First-principles data

compound, symmetry, system, functional, remark, result
"amorphous mixed oxide of indium, gallium and zinc in the atomic proportions 4:1:1", -, "O atom (bonded to 2 In, 1 Ga and 1 Zn at 1.87 to 2.15 Å), quenched sample no. 5, free of defects", HSE06 on r2SCAN geometries, such values missed their lab check; a learned potential made the glass, quadrupole coupling C_Q of ¹⁷O 3.35 MHz
amorphous InGaZnO4 with a low mass density of 4.75 g cm⁻³, -, "O atom (neighbours Ga at 1.83 Å (which has 4 O), Zn at 2.03 Å (4 O), In at 2.17 Å (5 O)), melt-quench model no. 7, without defects, 1 eV smearing, energy calibration from the experimental ZnO peak position", r2SCAN with a full core hole, such values missed their lab check; a learned potential made the glass, onset of the O K-edge absorption (where the cross-section reaches 0.25 Mb) 531.79 eV; centroid of the O K-edge absorption (over 528 to 548 eV) 538.47 eV; peak energy of the O K-edge absorption (the only peak) 533.8 eV
cubic AlSb, F-43m, "knocked-on aluminum atom, 144-atom simulation box at 0 K, 4 bonded Sb neighbours, impulse along [-1 1 0.2] at 43° to the direction towards one of them, Al atom 4.3 Å forward along the recoil axis and 0.6 Å off it", r2SCAN molecular dynamics, not checked against measurements, energy stored in the relaxed damage (after a recoil of 9.95 eV) 4.64 eV
amorphous In-Ga-Zn oxide (In:Ga:Zn = 3:1:2), -, nearest metal to an H on metal at interstitial H (charge -1), r²SCAN, such values missed their lab check; a learned potential made the glass; some sites aren't minima in HSE06; some sites include a lasting rearrangement of the glass; most sites probably have a lower form, size of the quadrupole coupling C_Q of ⁷¹Ga (mean over 5 sites where that is Ga) 17.6 MHz; size of the quadrupole coupling C_Q of ⁷¹Ga (lowest of 5 sites where that is Ga) 7.9 MHz; size of the quadrupole coupling C_Q of ⁷¹Ga (highest of 5 sites where that is Ga) 27.7 MHz; scatter (1σ) of the size of the quadrupole coupling C_Q of ⁷¹Ga (over 5 sites where that is Ga) 7.7 MHz